DFT results

crystal & space group & functional & result \\
\hline
SrPtAl & P-62m & GGA-PBEsol & calculated density 8.085 g cm⁻³; mean nearest-neighbour distance 2.834 Å; lattice constant a 7.070 Å; unit-cell edge length c 4.408 Å; mean bond length between the Sr site and its 15 nearest neighbours 3.336 Å \\
Cs3Li2I5 (cesium lithium iodide) & Imm2 & r²SCAN & calculated density 4.068 g cm⁻³; mean nearest-neighbour distance 3.237 Å; lattice constant a 4.706 Å; lattice parameter b 27.36 Å; unit-cell edge length c 6.638 Å; mean radius of the first coordination shell around the iodine site 3.748 Å \\
InGa4Al3As8 (indium gallium aluminum arsenide) & R3m & r²SCAN & calculated density 4.746 g cm⁻³; mean nearest-neighbour distance 2.462 Å; lattice constant a 4.048 Å; unit-cell edge length c 79.42 Å; mean bond length between the As site and its 4 nearest neighbours 2.481 Å \\
SiSn & I212121 & GGA-PBEsol & calculated density 4.577 g cm⁻³; mean nearest-neighbour distance 2.497 Å; lattice constant a 5.967 Å; lattice parameter b 5.977 Å; unit-cell edge length c 11.95 Å; mean bond length between the Sn site and its 2 nearest neighbours 2.605 Å \\
In2AlSb3 (indium aluminum antimonide) & P3m1 & r²SCAN & calculated density 5.186 g cm⁻³; mean nearest-neighbour distance 2.750 Å; lattice constant a 4.546 Å; unit-cell edge length c 22.25 Å; mean bond length between the Al site and its 4 nearest neighbours 2.725 Å \\
In4BP3Sb2 & Cm & r²SCAN & calculated density 5.217 g cm⁻³; mean nearest-neighbour distance 2.397 Å; lattice constant a 13.85 Å; lattice parameter b 4.147 Å; unit-cell edge length c 10.18 Å; lattice parameter β (conventional cell) 118.6 degrees \\
Ga3Al2Bi3Sb2 (gallium aluminum bismuth antimonide) & C2 & r²SCAN & calculated density 6.099 g cm⁻³; mean nearest-neighbour distance 2.693 Å; lattice constant a 14.02 Å; lattice parameter b 6.274 Å; unit-cell edge length c 9.918 Å; lattice parameter β (conventional cell) 135.0 degrees \\
BaLaSi2Ge2 & P-3m1 & r²SCAN & calculated density 5.343 g cm⁻³; mean nearest-neighbour distance 2.739 Å; lattice constant a 4.177 Å; unit-cell edge length c 9.827 Å; mean bond length between the Si site and its 3 nearest neighbours 2.499 Å \\
BaBi2O4 (barium bismuth oxide) & Cmcm & HSE & calculated density 8.509 g cm⁻³; mean nearest-neighbour distance 2.373 Å; lattice constant a 3.531 Å; lattice parameter b 11.77 Å; unit-cell edge length c 11.63 Å; mean bond length between the Bi site and its 6 nearest neighbours 2.414 Å \\
NbCo2B4 (niobium cobalt boride) & Immm & r²SCAN & calculated density 7.191 g cm⁻³; mean nearest-neighbour distance 1.930 Å; lattice constant a 3.032 Å; lattice parameter b 3.121 Å; unit-cell edge length c 12.40 Å; mean bond length between the Nb site and its 12 nearest neighbours 2.398 Å \\
AlCd2NO2 & Cmc21 & r²SCAN & calculated density 5.959 g cm⁻³; mean nearest-neighbour distance 1.940 Å; lattice constant a 10.16 Å; lattice parameter b 5.966 Å; unit-cell edge length c 5.477 Å; mean bond length between the Cd site and its 4 nearest neighbours 2.233 Å \\
titanium(IV) nitride & R-3m & r²SCAN & calculated density 4.761 g cm⁻³; mean nearest-neighbour distance 1.996 Å; lattice constant a 3.162 Å; unit-cell edge length c 24.13 Å; mean radius of the first coordination shell around the titanium site 2.039 Å \\
Ti2Ir3Ga intermetallic & P4/mmm & r²SCAN & calculated density 14.01 g cm⁻³; mean nearest-neighbour distance 2.666 Å; lattice constant a 3.176 Å; unit-cell edge length c 8.724 Å; mean bond length between the Ir site and its 8 nearest neighbours 2.675 Å \\
In2Mg intermetallic & C2/m & GGA-PBEsol & calculated density 5.944 g cm⁻³; mean nearest-neighbour distance 3.136 Å; lattice constant a 10.48 Å; lattice parameter b 4.550 Å; unit-cell edge length c 6.348 Å; lattice parameter β (conventional cell) 110.4 degrees \\
WPtSn2S3Se5 & Pm & rVV10 & calculated density 6.355 g cm⁻³; mean nearest-neighbour distance 2.523 Å; lattice constant a 5.610 Å; lattice parameter b 3.720 Å; unit-cell edge length c 13.88 Å; lattice parameter β (conventional cell) 92.87 degrees \\
Ca2BaI5Br & Cm & r²SCAN & calculated density 3.864 g cm⁻³; mean nearest-neighbour distance 3.071 Å; lattice constant a 7.945 Å; lattice parameter b 13.61 Å; unit-cell edge length c 7.412 Å; lattice parameter β (conventional cell) 92.28 degrees \\
CaAl & Cmcm & GGA-PBEsol & calculated density 2.136 g cm⁻³; mean nearest-neighbour distance 2.956 Å; lattice constant a 3.796 Å; lattice parameter b 12.01 Å; unit-cell edge length c 4.574 Å; mean bond length between the Ca site and its 7 nearest neighbours 3.218 Å \\
Pb5Hg2S4Se3 & R3m & GGA-PBEsol & calculated density 8.504 g cm⁻³; mean nearest-neighbour distance 2.892 Å; lattice constant a 4.165 Å; unit-cell edge length c 70.27 Å; mean bond length between the Hg site and its 6 nearest neighbours 2.824 Å \\
V4Mo3W intermetallic & Fmmm & r²SCAN & calculated density 9.703 g cm⁻³; mean nearest-neighbour distance 2.617 Å; lattice constant a 6.154 Å; lattice parameter b 8.467 Å; unit-cell edge length c 8.874 Å; avg. distance from Mo to its 8 NNs 2.658 Å \\
PbMgC4N4S4 & I-4 & r²SCAN & calculated density 2.713 g cm⁻³; mean nearest-neighbour distance 1.487 Å; lattice constant a 11.70 Å; unit-cell edge length c 4.152 Å; mean bond length between the Pb site and its 4 nearest neighbours 2.893 Å \\
TiTaVRh intermetallic & F-43m & r²SCAN & calculated density 10.53 g cm⁻³; mean nearest-neighbour distance 2.696 Å; lattice constant a 6.227 Å; mean bond length between the V site and its 8 nearest neighbours 2.696 Å \\
LiIrAs2O6 & R3 & r²SCAN & calculated density 6.029 g cm⁻³; lattice constant a 5.080 Å \\
AlTlCu2S3Se & P1 & r²SCAN & calculated density 5.269 g cm⁻³; mean nearest-neighbour distance 2.335 Å; lattice constant a 5.519 Å; lattice parameter b 5.521 Å; unit-cell edge length c 6.742 Å; mean bond length between the Tl site and its 4 nearest neighbours 2.599 Å \\
Zn2CdMgSe2S2 & C2 & HSE & calculated density 4.313 g cm⁻³; mean nearest-neighbour distance 2.430 Å; lattice constant a 12.88 Å; lattice parameter b 5.709 Å; unit-cell edge length c 5.718 Å; lattice parameter β (conventional cell) 116.3 degrees \\
Ga2InBP4 & Cm & r²SCAN & calculated density 4.210 g cm⁻³; mean nearest-neighbour distance 2.198 Å; lattice constant a 12.58 Å; lattice parameter b 3.760 Å; unit-cell edge length c 6.574 Å; lattice parameter β (conventional cell) 99.37 degrees \\
Y2Sc2GaN5 & Immm & HSE & calculated density 5.470 g cm⁻³; mean nearest-neighbour distance 2.253 Å; lattice constant a 3.261 Å; lattice parameter b 4.662 Å; unit-cell edge length c 16.28 Å; mean bond length between the Ga site and its 6 nearest neighbours 2.287 Å \\
ZnBaOSe & Cmcm & r²SCAN & calculated density 5.904 g cm⁻³; mean nearest-neighbour distance 2.325 Å; lattice constant a 4.079 Å; lattice parameter b 13.26 Å; unit-cell edge length c 6.190 Å; mean bond length between the Se site and its 2 nearest neighbours 2.433 Å \\
CaPd2Al intermetallic & Pmmn & r²SCAN & calculated density 5.804 g cm⁻³; mean nearest-neighbour distance 2.669 Å; lattice constant a 4.246 Å; lattice parameter b 6.781 Å; unit-cell edge length c 5.563 Å; mean bond length between the Ca site and its 14 nearest neighbours 3.290 Å \\
Ag3Al2GaSe6 (silver aluminum gallium selenide) & P31m & HSE & calculated density 5.891 g cm⁻³; mean nearest-neighbour distance 2.549 Å; lattice constant a 6.478 Å; unit-cell edge length c 7.145 Å; avg. distance from Al to its 6 NNs 2.567 Å; avg. distance from Ga to its 6 NNs 2.606 Å \\
ScIn2YN4 (scandium indium yttrium nitride) & R3m & GGA-PBEsol & calculated density 6.912 g cm⁻³; mean nearest-neighbour distance 2.307 Å; lattice constant a 3.309 Å; unit-cell edge length c 31.88 Å; mean bond length between the Y site and its 6 nearest neighbours 2.366 Å \\
Ag2AlIn intermetallic & R3m & r²SCAN & calculated density 7.482 g cm⁻³; mean nearest-neighbour distance 2.715 Å; lattice constant a 4.467 Å; unit-cell edge length c 13.78 Å; mean bond length between the Al site and its 10 nearest neighbours 2.858 Å \\
Mg2WAu3 & P4/mmm & r²SCAN & calculated density 13.52 g cm⁻³; mean nearest-neighbour distance 2.845 Å; lattice constant a 2.947 Å; unit-cell edge length c 11.65 Å; mean bond length between the Au site and its 12 nearest neighbours 2.881 Å \\